{"formula": "Ti₂PtCuAl₂", "sg": "P-6m2, #187", "case": "substitutional Mn on the Ti site, on 1 of 16 sublattice sites", "xc": "r2SCAN+rVV10", "remark": "doubtful: the cells may be in different spin or electronic states, so their differences needn't come from the stated change", "ΔE_sub [eV]": -0.12}
{"formula": "InS", "sg": "Pnnm, #58", "case": "substitutional Rh on the In site, on 1 of 16 sublattice sites", "xc": "r2SCAN+D3(BJ)-ATM", "remark": "doubtful: it relaxed to a cell whose proportions differ from the given one's by over 8%", "ΔE_sub [eV]": 1.31}
{"formula": "SrRh2Zn2", "sg": "I4/mmm", "xc": "MVS", "calculated energy band gap [eV]": 0.00}
{"formula": "sulvanite-type Cu₃VTe₄", "case": "substitutional Ti on the vanadium site, on 1 of 4 sublattice sites", "xc": "SevenNet-l3i5 (machine-learned potential)", "ΔE_sub [eV]": -1.25}
{"formula": "PdCo2NiGe2", "sg": "P3m1", "xc": "r2SCAN", "DOS near E_F (about ±0.2 eV) [states/eV per atom]": 0.503, "spin polarization near the Fermi level [%]": -18.99, "largest local spin magnetic moment μ_spin [μ_B]": 1.294}
{"formula": "Ru₂PtNiAl₄", "sg": "Pmm2, #25", "xc": "mBEEF", "DOS near E_F (about ±0.4 eV) [states/eV per atom]": 0.255}
{"formula": "TaRuB", "sg": "Pmma, #51", "case": "neutral vacancy on the Ru sublattice (3-fold site), 36-atom simulation cell, with respect to the elemental phases", "xc": "r2SCAN+SOC", "remark": "doubtful: it includes the strain energy of another functional's geometry", "E_f [eV]": 2.48}
{"formula": "RuNi₂Cu₂", "sg": "R-3m, #166", "case": "(10-11) slab, film 6.6 angstroms in thickness", "xc": "r2SCAN", "DOS near E_F (about ±0.2 eV) [states/eV per atom]": 1.169}